Computed values

2H-AlN, B_Al–Ca_Al, charge +1, spin 1, about C1 symmetry, nucleus: N with 3 Al at 1.88 to 1.95 Å and 1 Ca at 2.92 Å, with the most spin by DD-PBE0 on HSE06 geometries -> isotropic hyperfine parameter A_iso of ¹⁴N 12.9 MHz, dipolar hyperfine coupling T of ¹⁴N (A∥ = A_iso + 2T) 18.3 MHz, ¹⁴N nuclear quadrupole coupling constant 5.46 MHz, Voronoi atomic spin population ρ 0.823 electrons